Q: What does r²SCAN, for the best-conducting or the mean polarisation give for monoclinic Sc3Te2Se (C2/m) (remark: above a zero of ε1 at 0.22 eV that is too damped to count)?
A: The ħω_p of the lowest plasmon (most conductive polarisation or polarisation average) is 17.18 eV.

Task: estimate the r²SCAN+rVV10, for the best-conducting or the mean polarisation result for tetragonal CuZr2Sb3 (P-4m2) (wavelength: 830, thickness: 10) (remark: above a zero of ε1 at 1.25 eV that is too damped to count).
Answer: ħω_p of the lowest plasmon (most conductive polarisation or polarisation average) 16.94 eV

Task: estimate the PBEsol, for the best-conducting or the mean polarisation result for D019 Ti3In (P63/mmc) (wavelength: 532, thickness: 10) (remark: above a zero of ε1 at 0.57 eV that is too damped to count).
Answer: ħω_p of the lowest plasmon (most conductive polarisation or polarisation average) 13.76 eV

Task: estimate the r²SCAN, for the best-conducting or the mean polarisation result for triclinic Ti8Li5O16 (P1) (remark: above a zero of ε1 at 1.05 eV that is too damped to count).
Answer: ħω_p of the lowest plasmon (most conductive polarisation or polarisation average) 10.34 eV

Q: What does r²SCAN, for the best-conducting or the mean polarisation give for tetragonal Al2InPd5 (I4/mmm) (remark: above a zero of ε1 at 3.85 eV that is too damped to count)?
A: The ħω_p of the lowest plasmon (most conductive polarisation or polarisation average) is 14.89 eV.

Task: estimate the r²SCAN, for the best-conducting or the mean polarisation result for trigonal NbTeSe (P3m1) (remark: above a zero of ε1 at 0.37 eV that is too damped to count).
Answer: ħω_p of the lowest plasmon (most conductive polarisation or polarisation average) 19.74 eV

Task: estimate the r²SCAN, for the best-conducting or the mean polarisation result for orthorhombic Ga2Co3Ge (Cmmm) (remark: above a zero of ε1 at 1.38 eV that is too damped to count).
Answer: ħω_p of the lowest plasmon (most conductive polarisation or polarisation average) 21.39 eV

Task: estimate the r²SCAN, for the best-conducting or the mean polarisation result for MAB phase AlMn2B2 (Cmmm) (remark: above a zero of ε1 at 1.68 eV that is too damped to count).
Answer: ħω_p of the lowest plasmon (most conductive polarisation or polarisation average) 22.91 eV

Task: estimate the r²SCAN, for the best-conducting or the mean polarisation result for orthorhombic SnRhLa3 (Pnma) (remark: above a zero of ε1 at 0.41 eV that is too damped to count).
Answer: ħω_p of the lowest plasmon (most conductive polarisation or polarisation average) 11.82 eV

Q: What does r²SCAN, for the best-conducting or the mean polarisation give for orthorhombic Pd7La3Ge4 (Immm) (remark: above a zero of ε1 at 2.00 eV that is too damped to count)?
A: The ħω_p of the lowest plasmon (most conductive polarisation or polarisation average) is 12.55 eV.

Task: estimate the r²SCAN, for the best-conducting or the mean polarisation result for CdTi2C MAX phase (remark: above a zero of ε1 at 1.41 eV that is too damped to count).
Answer: ħω_p of the lowest plasmon (most conductive polarisation or polarisation average) 12.45 eV

Q: What does r²SCAN, for the best-conducting or the mean polarisation give for tetragonal SnAg6Mg (P4/mmm)?
A: The ħω_p of the lowest plasmon (most conductive polarisation or polarisation average) is 8.53 eV.